Crystal; Case; Method; Remark; Closest bonding distance of adsorbate Cl to surface Zn [angstrom]; Closest bonding distance of adsorbate Si to surface O [angstrom]; Smallest H-acceptor separation among surface-donated O-H···Cl hydrogen bonds [angstrom]; Largest Δd(Si-Cl) on adsorption [angstrom]; Largest Δd(Si-H) on adsorption [angstrom]
SiHCl3 adsorbed on hydroxylated wurtzite ZnO(10-10), with 3.0 terminal OH, 3.0 bridging OH and 3.0 H2O per nm²; coverage 0.75 per nm², intact; r2SCAN+rVV10; "at best metastable, as a reacted form is lower in r2SCAN+rVV10; a bond of the surface opens"; 2.57; 1.78; 2.17; 0.284; 0.029